First-principles data

We ran HSE06+SOC on CuScHfSe4 (Imma) and found that its undoped conductivity over relaxation time (c, 300 K) is 9.4e-05 ×10¹⁸ per Ω m s, its undoped conductivity over relaxation time (c, 600 K) is 0.026 ×10¹⁸ per Ω m s and its undoped conductivity over relaxation time (c, 900 K) is 0.22 ×10¹⁸ per Ω m s.
We ran HSE06+SOC on LaCuTeS (P2_1/c, no. 14) and found that its undoped conductivity over relaxation time (best conducting, 600 K) is 0.0011 ×10¹⁸ per Ω m s, its undoped conductivity over relaxation time (best conducting, 900 K) is 0.033 ×10¹⁸ per Ω m s, its undoped conductivity over relaxation time (second, 600 K) is 0.00064 ×10¹⁸ per Ω m s, its undoped conductivity over relaxation time (second, 900 K) is 0.021 ×10¹⁸ per Ω m s, its undoped conductivity over relaxation time (third, 600 K) is 0.00030 ×10¹⁸ per Ω m s and its undoped conductivity over relaxation time (third, 900 K) is 0.0097 ×10¹⁸ per Ω m s.
When Ag3SbSe2S2 (C2, no. 5) is calculated with r2SCAN+SOC (remark: The undoped crystal's own electrons and holes change the coefficient by 10 μV/K or more up to 10¹⁸ per cm³ at 600 K and up to 10¹⁹ at 900 K, and the second set's often at heavier doping and lower temperature too. Those values, of which some even have their sign reversed, hang on the gap, and on giving electrons and holes the same relaxation time. r2SCAN usually makes a gap too narrow. HSE06 gives these bands a gap of 1.07 eV), the undoped conductivity over relaxation time (third, 300 K) is 1.3e-05 ×10¹⁸ per Ω m s, the undoped conductivity over relaxation time (third, 600 K) is 0.010 ×10¹⁸ per Ω m s and the undoped conductivity over relaxation time (third, 900 K) is 0.13 ×10¹⁸ per Ω m s.
When CdZn2Te3 (Cc, no. 9) is calculated with HSE06+SOC, the undoped conductivity over relaxation time (900 K) is 9.1e-05 ×10¹⁸ per Ω m s.
When Ag2MgSiTe4 (I-42m, no. 121) is calculated with r2SCAN+SOC (remark: The undoped crystal's own electrons and holes change the coefficient by 10 μV/K or more up to 10¹⁸ per cm³ at 900 K, and the second set's often at heavier doping and lower temperature too. Those values hang on the gap, and on giving electrons and holes the same relaxation time. r2SCAN usually makes a gap too narrow. HSE06 gives these bands a gap of 1.22 eV), the undoped conductivity over relaxation time (600 K) is 0.00074 ×10¹⁸ per Ω m s and the undoped conductivity over relaxation time (900 K) is 0.025 ×10¹⁸ per Ω m s.
We ran r2SCAN+SOC on CdAlAsSe (R3m, no. 160) and found that its undoped conductivity over relaxation time (a, 900 K) is 0.00024 ×10¹⁸ per Ω m s and its undoped conductivity over relaxation time (c, 900 K) is 0.00026 ×10¹⁸ per Ω m s.
We ran HSE06+SOC on Hf3Pt4Bi2Sb2 (I-42m, no. 121) and found that its undoped conductivity over relaxation time (a, 600 K) is 0.0080 ×10¹⁸ per Ω m s, its undoped conductivity over relaxation time (a, 900 K) is 0.14 ×10¹⁸ per Ω m s, its undoped conductivity over relaxation time (c, 600 K) is 0.0015 ×10¹⁸ per Ω m s and its undoped conductivity over relaxation time (c, 900 K) is 0.031 ×10¹⁸ per Ω m s.
When TmP (Fm-3m) is calculated with HSE06, the undoped conductivity over relaxation time (300 K) is 66 ×10¹⁸ per Ω m s, the undoped conductivity over relaxation time (600 K) is 68 ×10¹⁸ per Ω m s and the undoped conductivity over relaxation time (900 K) is 71 ×10¹⁸ per Ω m s.